Simulation summary

When GaInTe in P3m1, No. 156 (+2% uniaxial strain along [0001]) is calculated with r2SCAN+SOC, the volume per atom is 27 Å³/atom.